| formula | symmetry | case | measured | functional | remark | result |
|---|---|---|---|---|---|---|
| Zn6Hg2S7Se | P3m1, no. 156 | -1% biaxial strain in the (11-20) plane | - | HSE06@PBE | - | calculated smallest direct gap 1.716 eV |
| MnZr6Te2 | P-62m, no. 189 | +1.5% biaxial strain in the (10-10) plane | - | DFT-PBE | - | density of states within about 0.2 eV of the Fermi level 0.816 states/eV per atom; spin polarisation near the Fermi level -12.42 %; largest spin moment on one atom 1.596 μB; energy relative to the unstrained cell 4.751 meV/atom; mean in-plane stress, positive in tension 2.373 GPa |
| Cu3Au-type Ni3Pt | - | - | - | DFT (r2SCAN) | - | density of states within about 0.2 eV of the Fermi level 1.242 states/eV per atom; spin polarisation near the Fermi level -75.34 %; largest spin moment on one atom 0.854 μB |
| Cd7SSe6 | Imm2, no. 44 | - | - | DFT-PBEsol | - | mean electron effective mass 0.06 electron masses |
| ordered Ge0.5Si0.5O2 | I-4m2, no. 119 | - | - | DFT-PBE | - | hole mass (harmonic mean over directions) 2.630 m_e |
| ordered Sn0.5Ge0.5 | Fmmm, no. 69 | +2.4% shear strain between [100] and [010] | - | CHGNet 0.3.0 (machine-learned potential) | doubtful: it relaxed to a cell whose proportions differ from the given one's by over 8% | energy relative to the unstrained cell -2.106 meV/atom; shear stress -0.100 GPa |
| GeBi4Te7 | P-3m1 | - | - | rev-vdW-DF2 | - | volume 33.3 Å³ per atom |
| TaNbN2 | P-3m1 | P-3m1 order with 12% unlike pairs | - | DFT-PBEsol | - | volume 10.4 Å³ per atom |
| Pd (palladium) | Fm-3m, no. 225 | - | bulk modulus 180.8 GPa (fcc) | TPSS | - | bulk modulus 192 GPa |
| Al3InP4 | Amm2 | Ima2 order | - | AM05 | doubtful: it includes the strain energy of another functional's geometry | energy relative to the P-43m order 6.407 meV/atom |
| HgPbTe2 | R3m, no. 160 | +3.6% biaxial strain in the (0001) plane | - | PBE+D3(BJ) | doubtful | mean electron effective mass 0.63 electron masses |
| PbCaTe2 | P4/mmm, no. 123 | - | - | PET-MAD-S 1.6 (machine-learned potential) | - | volume 33.8 Å³ per atom |